DFT results

compound & symmetry & theory & electronic permittivity by r2SCAN \\
\hline
olivine magnesium orthosilicate & - & r2SCAN & 2.72 \\
Mg3ZnTe4 & P-43m & r2SCAN & 5.57 \\
LiSr2ReN4 & P21/m & r2SCAN & 4.91 \\